Computed values

## thermal ALD of Rh on Rh(111) from RhCp(CO)2, then chd, doses: 10 Pa for 2 s then 100 Pa for 10 s, with 5 s purges, chd: 1,3-cyclohexadiene
a mean-field microkinetic model on r2SCAN+rVV10//rev-vdW-DF2 (worse than guessing on published processes) results
remark: this model missed its lab check; the model has no sink for the precursor's carbon, so any that stays limits growth; the slab's lower magnetic state isn't used; no growth of Rh, with solid C favoured; that may be false, as this functional puts deposition too far uphill
net areal density of Rh atoms added per cycle at 100 °C: 0.016 atoms/nm²
net areal density of Rh atoms added per cycle at 300 °C: 0.031 atoms/nm²
net areal density of Rh atoms added per cycle at 400 °C: 0.00 atoms/nm²

## YIrSn (Pnma), r2SCAN structure, axes b < a < c
r2SCAN with spin–orbit coupling + Boltzmann transport with a constant relaxation time results
remark: the same calculation in r2SCAN missed its lab check on Hall coefficients for a constant mean free path; a component's sign depends on the scattering that is assumed; so anisotropic that a polycrystal's value can lie far from the mean
295 K ordinary Hall coeff. (low field, B along a, − for electrons, + for holes): 8.88 ×10⁻¹⁰ m³/C
ordinary R_H at 295 K (H ∥ b, low-field limit, negative if electron-like): 2.75 ×10⁻¹⁰ m³/C
R_H (ordinary, B → 0, B ∥ c, T = 295 K, negative if electron-like): 2.29 ×10⁻¹⁰ m³/C
ordinary Hall coefficient R_0 in the weak-field limit at 295 K, averaged over directions (negative for electron-like carriers): 4.64 ×10⁻¹⁰ m³/C

## non-crystalline In–Ga–Zn oxide with [In]:[Ga]:[Zn] = 2:1:3, In atom (bonded to 5 O and 1 H; to 6 O without the defect; 1.88 Å from the defect) at an O vacancy holding two H (charge +2; as one H on metal and a hydroxyl; the missing O was bonded to 1 In and 3 Zn; nearest metals Zn at 1.7 Å, Zn at 2.2 Å, Zn at 2.2 Å, In at 2.5 Å and Zn at 3.0 Å)
HSE06 on r2SCAN geometries results
remark: such values missed their lab check, which had only other elements; a learned potential made the glass
C_Q(¹¹⁵In): -80 MHz

## hydrogen interstitial defect in a-In-Zn-O, In/Zn = 1/5, 150-atom sample no. 4
HISS results
remark: a learned potential made the glass; not checked against measurements
E_c − E(+1/-1) between the ground-state sites of the two charge states (q = -1: hydride only): -0.59 eV
E_CBM − ε(+1/-1), each charge state in its own ground-state site: -0.59 eV

## 4H-silicon carbide, rhenium atom occupying a silicon lattice site, on the hexagonal site of Si, net spin 1 μB at charge 0 and 0 μB at charge -1
DD-r2SCAN results
remark: such values missed their lab check
emission FWHM at 0 K for electron capture in charge state 0: 0.30 eV
emission FWHM at 0 K for hole capture in charge state -1: 0.31 eV

## zinc blende Al0.67Sc0.33N doped with 4.17% Lu on the cation sites, stress-free, one quasi-random Al30Sc16Lu2N48 cell
DFT (LDA) results
remark: not checked against measurements
energy relative to the wurtzite-type (B4) structure: 121.5 meV per formula unit

## Si(100)-(2×1), with one H on each dimer atom, MoO2Cl2 adsorbed on a full inhibitor layer of butylphosphonic acid (bound by BuPO3H2 + H* → PC4H10O3* + H2; 5.1 per nm²), 1.18 nm² cell, gas at 10 Pa
transition-state theory on HSE06-D3(BJ)//r2SCAN+rVV10 results
remark: not checked against measurements; with estimated vibrations
log₁₀ of the equilibrium fractional surface coverage of the undissociated molecule at 400 °C, reactions excluded: -9.6

## Hf(OH)3-NHHf(OH)3 dissolved in water, before any attack on the bond shown by the dash
B3LYP-D4/C-PCM results
hafnium–nitrogen separation along the bond to the leaving group: 2.059 Å

## an isolated pair of neutral Cd atoms, lowest electronic state found
scalar-relativistic r2SCAN results
ΔE from the lowest to the next-lowest electronic configuration found at R = 0.4 Å: 0.05 eV
ΔE from the lowest to the next-lowest electronic configuration found at R = 0.5 Å: 0.43 eV
ΔE from the lowest to the next-lowest electronic configuration found at R = 0.6 Å: 0.60 eV
ΔE from the lowest to the next-lowest electronic configuration found at R = 0.7 Å: 0.92 eV
ΔE from the lowest to the next-lowest electronic configuration found at R = 0.9 Å: 0.76 eV
ΔE from the lowest to the next-lowest electronic configuration found at R = 1 Å: 0.08 eV

## TiF4 adsorbed on bare Mo(110), coverage 0.89 per nm², intact
vdW-DF2 results
remark: the same calculation in r2SCAN+rVV10 missed its lab check
E_slab+ads − E_slab − E_ads,free: -1.44 eV

## polar orthorhombic (Pca21) ZrO2 with Ta on 3.12% of the cation sites and N on 1.56% of the anion sites, stress-free, one quasi-random Zr31TaO63N cell, single domain, axis 1 the long one and 3 along the polarization as counted from fluorite
hybrid DFT (HSE06) results
remark: not checked against measurements
33 component of the piezoelectric strain tensor d: -1.5 pm/V
31 component of the piezoelectric strain tensor d: -4.9 pm/V
32 component of the piezoelectric strain tensor d: -2.5 pm/V
15 component of the piezoelectric strain tensor d: -4.4 pm/V
24 component of the piezoelectric strain tensor d: 7.4 pm/V
substrate-clamped piezoelectric response d33,f along c: -3.51 pm/V

## O interstitial in amorphous In-Ga-Zn-O (In:Ga:Zn = 3:2:1), at a site where it rests at charge 0 as a peroxide ion, with O bonded to Zn at 2.10 Å, In at 2.13 Å, In at 2.37 Å, and O bonded to Ga at 2.08 Å, In at 2.27 Å, In at 2.58 Å, Fermi level at the conduction band minimum, against ½O2
DFT (r2SCAN) results
remark: a learned potential made the glass; not checked against measurements, and a related check on crystals missed; a single hole may be bound too weakly; one site in one model
defect formation energy, q = -1: 0.54 eV